{"compound": "L11 NiCu (02-21)", "method": "r²SCAN+rVV10", "γ_surf [J m⁻²]": 2.45}
{"compound": "beta′-MoO3", "space_group": "P21/c", "system": "(10-2) surface", "method": "r2SCAN", "γ_surf [J m⁻²]": 0.65}
{"compound": "rock-salt manganese telluride (211)", "method": "r2SCAN", "remark": "perhaps lowered by a distortion", "γ_surf [J m⁻²]": 0.39}
{"compound": "PbTi3O7 (101)", "space_group": "P21/m", "method": "r²SCAN+rVV10", "γ_surf [J m⁻²]": 0.92}
{"compound": "thorium disilicide (ThSi2)", "space_group": "P6/mmm", "system": "(10-10) facet", "method": "r2SCAN", "γ_surf [J m⁻²]": 0.98}
{"compound": "scandium(III) sulfide (Sc2S3)", "space_group": "Fddd", "system": "(010) facet", "method": "r2SCAN", "γ_surf [J m⁻²]": 0.55}
{"compound": "Zr2TiN2 (101)", "space_group": "C2/m", "method": "r²SCAN+rVV10", "γ_surf [J m⁻²]": 2.17}
{"compound": "AgCuHgSnSe4 (123)", "space_group": "I-4", "method": "r²SCAN+rVV10", "γ_surf [J m⁻²]": 0.50}